Computed values

According to HSE, Ba4 Ca5 Sr4 (101) (No. 87) (film thickness 11.0 Å) (remark: doubtful: it includes the strain energy of another functional's geometry) has a surface energy of 0.41 J/m2.

At the BEEF-vdW level, In8 Sr1 (100) (No. 139) (film thickness 4.9 Å) (remark: doubtful: it includes the strain energy of another functional's geometry) shows a surface energy of 0.46 J/m2.

At the TM level, At1 Ca1 H1 O1 (010) (No. 12) (film thickness 8.3 Å) shows a calculated smallest direct gap of 3.384 eV.

At the TM level, Mg3 Si2 Y3 Zn1 (No. 189) shows a calculated band gap of 0.00 eV.

According to PBEsol+D3(BJ), B2 N1 P1 (100) (No. 115) (film thickness 10.1 Å) has a calculated band gap of 0.00 eV.

According to PBEsol+DMFT, Ni4 Rh3 (001) (No. 139) (film thickness 12.2 Å) has a largest lasting moment of a d shell in the paramagnet of 0.301 μB, a largest instantaneous moment of a d shell of 1.314 μB and a mass enhancement of the quasiparticles of 1.769.

According to HSE, Ta on the Nb site (TaNb) (next to 5 Nb and 3 W) in Nb4 W3 (No. 166) (1 in every 16 substituted) has a density of states within about 0.4 eV of the Fermi level of 0.727 states/eV per atom.

At the HSE level, Ba3 Ni2 O6 Zn1 (No. 5) shows a mean distance from Zn to its 4 nearest neighbours of 1.971 Å and a mean distance from Ni to its 4 nearest neighbours of 1.964 Å.

At the r²SCAN+rVV10 level, a sheet of CoC4N2H4Cl2 shows a largest spin moment on one atom of 2.554 μB.

At the HSE level, La1 Na2 S2 Te2 Y1 (No. 10) (remark: doubtful: it includes the strain energy of another functional's geometry) shows an energy of mixing from Na2LaYS4 and Na2LaYTe4 in the P2/m structure of 74.34 meV/atom.

According to rev-vdW-DF2, Sr on the Ba site (SrBa) in Ba2 In4 Sn1 Zn3 (No. 115) (25% Sr doping) (remark: doubtful: the k-mesh, or the interpolation on it, may be too coarse) has a density of states within about 0.4 eV of the Fermi level of 0.356 states/eV per atom.

At the MACE-MPA-0 (machine-learned potential) level, Cu9 Ti1 (No. 12) shows a bulk modulus of 134 GPa.